First-principles data

| crystal | space group | case | functional | remark | result |
|---|---|---|---|---|---|
| wurtzite GaN | P63mc | P on N's site next to interstitial H, charge 0, spin 1/2, about Cs symmetry, nucleus: Ga with 3 N at 1.93 Å and 1 P at 2.22 Å, 2.51 Å from the atom with the most spin, mean of 2 alike | DD-PBE0 on HSE06 geometries | this charge is never the stable one | quadrupole coupling eQVzz/h of ⁶⁹Ga 4.67 MHz; net spin on the atom (in its Voronoi cell) 0.018 electrons |
| monoclinic Ga₂O₃ | - | H interstitial defect paired with the Ga vacancy (Hᵢ–V_Ga), charge -1, spin 1/2, on the Ga site with 4 O at a mean 1.84 Å, about Cs symmetry, nucleus: Ga with 6 O at 1.92 to 2.09 Å, 1.98 Å from the atom with the most spin, mean of 2 alike | HSE06 | - | quadrupole coupling eQVzz/h of ⁶⁹Ga 11.5 MHz; field-gradient asymmetry η 0.16; net spin on the atom (in its Voronoi cell) -0.007 electrons; net s spin on the atom (in its PAW sphere) -0.005 electrons; net p spin on the atom (in its PAW sphere) -0.008 electrons; net d spin on the atom (in its PAW sphere) 0.001 electrons |
| InGaZnO₄ | P2/m | In vacancy paired with an Al atom occupying a Zn lattice site (V_In–Al_Zn), Ga and Zn ordered in rows, charge -1, spin 1/2, on the In site with 6 O at a mean 2.19 Å, about Cs symmetry, nucleus: Ga with 5 O at 1.87 to 2.17 Å, 3.7 Å from the atom with the most spin, mean of 2 alike | PBEsol on HSE06 geometries | - | quadrupole coupling eQVzz/h of ⁶⁹Ga 7.80 MHz; net spin on the atom (in its Voronoi cell) 0.000 electrons |